{"formula": "ordered WTe2.5Se0.5", "sg": "P1, No. 1", "xc": "HSE06 hybrid DFT", "D(E) averaged from about 0.4 eV below to about 0.4 eV above EF [states/eV per atom]": 0.283}
{"formula": "GaPd14Mn", "sg": "P4/mmm, No. 123", "case": "zinc substituting for palladium (site 2 of 5), 1 out of 28", "xc": "HISS", "D(E) averaged from about 0.4 eV below to about 0.4 eV above EF [states/eV per atom]": 0.336, "degree of spin polarisation around EF [%]": -29.75, "largest atomic spin magnetic moment [Bohr magnetons]": 4.517}
{"formula": "Ga4CuPt2Ba", "sg": "R-3m, No. 166", "xc": "HISS", "D(E) averaged from about 0.4 eV below to about 0.4 eV above EF [states/eV per atom]": 0.335}
{"formula": "GeSi12C", "sg": "R3m", "xc": "r2SCAN meta-GGA", "D(E) averaged from about 0.4 eV below to about 0.4 eV above EF [states/eV per atom]": 0.042}
{"formula": "Al4CuIr3La2", "sg": "C222, No. 21", "case": "gallium substituting for aluminum (site 2 of 3), 1 out of 12", "xc": "GGA-PBEsol", "D(E) averaged from about 0.4 eV below to about 0.4 eV above EF [states/eV per atom]": 0.635}
{"formula": "In2Cu9Ti", "sg": "C2/m, No. 12", "case": "neutral copper on the indium site, 36-site supercell", "xc": "v2-sregTM", "D(E) averaged from about 0.4 eV below to about 0.4 eV above EF [states/eV per atom]": 0.531}
{"formula": "B2 AlFe", "case": "ruthenium substituting for aluminum, 1 out of 16", "xc": "GGA-PBEsol", "D(E) averaged from about 0.4 eV below to about 0.4 eV above EF [states/eV per atom]": 1.148, "degree of spin polarisation around EF [%]": -43.67, "largest atomic spin magnetic moment [Bohr magnetons]": 0.774}
{"formula": "La2Ru2CGe2", "sg": "C2/m", "xc": "vdW-DF3-opt1", "D(E) averaged from about 0.4 eV below to about 0.4 eV above EF [states/eV per atom]": 0.519}